DFT results

At the HSE06 level, CsCl-type CsAu shows a net magnetic moment of 0.00 μB/atom. At the r2SCAN+U level, Na₃MoF₆ (P2₁/c, monoclinic) (remark: the magnetic order is undecided) shows a net magnetic moment of 0.30 μB/atom. At the r2SCAN+rVV10 level, La₃YSnSe₃ (Pm-3m, cubic) shows a net magnetic moment of 0.00 μB/atom. At the r2SCAN level, Chevrel phase CdMo₆S₈ shows a net magnetic moment of 0.00 μB/atom. At the r2SCAN+rVV10 level, Cl₂O (I4₁/amd, tetragonal) shows a net magnetic moment of 0.00 μB/atom. According to r2SCAN+U, K₂AgFeF₆ (Fm-3m, cubic) has a net magnetic moment of 0.00 μB/atom. According to r2SCAN+rVV10, Na₂LiP (Cmcm, orthorhombic) has a net magnetic moment of 0.00 μB/atom. At the PBEsol level, Sc₂SCl₂ (P-3m1, trigonal) shows a net magnetic moment of 0.00 μB/atom. According to r2SCAN+rVV10, NbO₂Br (P2₁/m, monoclinic) has a net magnetic moment of 0.00 μB/atom. According to r2SCAN, Li₂PdPt (R3m, rhombohedral) has a net magnetic moment of 0.00 μB/atom. At the r2SCAN level, ScRuAs (P-62m, hexagonal) shows a net magnetic moment of 0.00 μB/atom. At the r2SCAN+rVV10 level, Cd₂GeSe₄ (I-42m, tetragonal) shows a net magnetic moment of 0.00 μB/atom. According to r2SCAN+rVV10, CaAcN2H (R3m) has a net magnetic moment of 0.00 μB/atom. At the r2SCAN level, Nd₃Dy(BO₃)₄ (Pm, monoclinic) (remark: 4f moments left out) shows a net magnetic moment of 0.00 μB/atom. At the r2SCAN level, SrBi₂ (Cmcm, orthorhombic) shows a net magnetic moment of 0.00 μB/atom. According to r2SCAN+rVV10, Bi₂O₂Te (I4/mmm, tetragonal) has a net magnetic moment of 0.00 μB/atom.